First-principles data

At the DFT (LDA) level, a neutral vacant O site (Va_O) (2-fold site) in BaPbHf2O6 (barium lead hafnium oxide) (space group No. 38) (30-atom cell, from the pure elements) (remark: doubtful: it includes the strain energy of another functional's geometry) shows an E_f of 5.91 eV.
At the DFT (LDA) level, Zn4SnPbTe8 (zinc tin lead telluride) (space group No. 38) shows a near-Fermi-level density of states (DOS, window half-width ≈ 0.4 eV) of 0.240 states/eV per atom.
At the DFT-r2SCAN level, a Zn-for-Ga substitution (Zn_Ga) in La2GaN3 (lanthanum gallium nitride) (space group No. 15) (1 in 4) shows a length of lattice vector a of 5.696 angstrom, a unit-cell parameter b of 10.99 angstrom, a unit-cell parameter c of 11.97 angstrom, a mean dopant-site bond length (CN = 4) of 2.016 angstrom and a ΔV/V (per-atom volumes) of -0.032 %.
According to BEEF-vdW, ZrPd4Zn5 (space group P4/mmm) (remark: doubtful: it includes the strain energy of another functional's geometry) has a ΔHf of -0.46 eV atom⁻¹.
According to MS2, a (001)-oriented surface of K2NaNbSe4 (potassium sodium niobium selenide) (space group No. 121) (10.9 Å film) has an ionisation energy of 5.42 eV.
According to DFT-HSE06, a neutral vacant N site (Va_N) in BaCeN2 (barium cerium nitride) (space group No. 194) (32-atom cell) (remark: doubtful: the moment doesn't fit the electron count, so bands are partly filled on this k-mesh) has a calculated width of the largest electronic gap close to EF of 0.634 eV, a calculated energy of the lowest unoccupied state relative to the highest occupied state of 0.000 eV, a net spin magnetic moment per cell of 0.500 μ_B and a largest single-site spin moment (m_max) of 0.061 μ_B.
At the rVV10 level, Mg2NiBr6 (magnesium nickel bromide) (space group No. 12) (remark: doubtful) shows a direction-averaged hole mass mh (harmonic mean) of 1.066 mₑ.
At the DFT-r2SCAN level, MgYCu4 intermetallic (space group No. 216) shows a length of lattice vector a of 7.172 angstrom, a mass density of 6.615 g cm⁻³, an average nearest-neighbor distance ⟨dNN⟩ of 2.663 angstrom and a mean bond length at the Cu site for 6-fold coordination of 2.536 angstrom.
At the r²SCAN+rVV10 level, a Pb-for-In substitution (Pb_In) in InAl5P3Sb3 (space group No. 156) (1 in 4) (remark: doubtful) shows a ΔE_sub of 0.98 eV.
At the DFT-r2SCAN level, a neutral vacant Si site (Va_Si) (8-fold site) in Sc3Si5 (scandium silicide) (space group No. 1) (32-atom cell) shows a maximum host-atom displacement of 0.157 angstrom.
At the DFT-r2SCAN level, Mg substituting for Ag in Pt3Ag (space group P-6m2) (1 in 9) shows a length of lattice vector a of 2.760 angstrom, a unit-cell parameter c of 9.488 angstrom, a mean dopant-site bond length (CN = 12) of 2.792 angstrom and a ΔV/V (per-atom volumes) of -0.277 %.
At the DFT-HSE06 level, a neutral interstitial Kr atom (Kr_i) in orthorhombic CsPbCl3 (space group No. 62) (40-atom cell, from the pure elements) (remark: doubtful: it includes the strain energy of another functional's geometry) shows an E_f of 0.90 eV.
At the PBEsol+D3(BJ) level, a (10-10)-oriented surface of CsMgBr3 (cesium magnesium bromide) (space group No. 194) (19.6 Å film) shows an ionisation energy of 5.62 eV.
According to r²SCAN+rVV10, a neutral vacant Zr site (Va_Zr) in CuZrI6 (copper zirconium iodide) (space group No. 5) (32-atom cell) has a net spin magnetic moment per cell of 2 μ_B and a largest single-site spin moment (m_max) of 0.309 μ_B.
At the PBEsol+DMFT level, V2W3CN4 (space group No. 156) shows a maximum dynamically screened moment of a d shell in the paramagnetic state of 0.157 μ_B and an instantaneous d-shell moment (maximum over sites) of 1.723 μ_B.
At the PET-MAD-S 1.6 (machine-learned potential) level, Ti4BiSb3 (titanium bismuth antimonide) (space group No. 146) shows a bulk modulus K of 92 GPa.
Experimentally, CaMoO4 (I41/a) has a bulk modulus of 83 GPa. At the DFT-PBEsol level, scheelite-type CaMoO4 (space group No. 88) shows a bulk modulus K of 82 GPa.
At the DFT-PBEsol level, a (110)-oriented surface of Ti2VFe intermetallic (space group No. 123) (8.3 Å film) shows a γ_surf of 2.30 J/m².
According to DFT-r2SCAN, a (110)-oriented surface of MgTiTa intermetallic (space group No. 129) (4.6 Å film) has a near-Fermi-level density of states (DOS, window half-width ≈ 0.2 eV) of 1.545 states/eV per atom.
According to MS0, a Ge-for-Al substitution (Ge_Al) in AgAl4 intermetallic (space group No. 12) (1 in 24) has a near-Fermi-level density of states (DOS, window half-width ≈ 0.4 eV) of 0.361 states/eV per atom.
According to DFT-PBEsol, a neutral Si-on-Co antisite (Si_Co) in Fe3CoSi4 (iron cobalt silicide) (space group No. 146) (32-atom cell) has a near-Fermi-level density of states (DOS, window half-width ≈ 0.4 eV) of 0.634 states/eV per atom, a spin polarization around the Fermi energy of -8.65 %, a net spin magnetic moment per cell of 5.321 μ_B and a largest single-site spin moment (m_max) of 0.621 μ_B.
According to optPBE-vdW, a Ga-for-Sn substitution (Ga_Sn) in La3Sn4Bi intermetallic (space group No. 140) (1 in 16) has a near-Fermi-level density of states (DOS, window half-width ≈ 0.4 eV) of 0.587 states/eV per atom.
Experimentally, KTaO3 (Pm-3m) has a band gap of 3.6 eV (n-type). At the DFT-HSE06 level, a neutral vacant Ta site (Va_Ta) (6-fold site) in KTaO3 (potassium tantalum oxide) (space group No. 15) (40-atom cell) shows a calculated width of the largest electronic gap close to EF of 4.243 eV, a calculated energy of the lowest unoccupied state relative to the highest occupied state of 0.257 eV, a net spin magnetic moment per cell of 1 μ_B and a largest single-site spin moment (m_max) of 0.200 μ_B.
According to DFT-r2SCAN, a (101)-oriented surface of Co2CuAl3 intermetallic (space group No. 123) (10.8 Å film) (remark: doubtful: the cells may be in different spin or electronic states, so their differences needn't come from the stated change) has a near-Fermi-level density of states (DOS, window half-width ≈ 0.2 eV) of 0.539 states/eV per atom.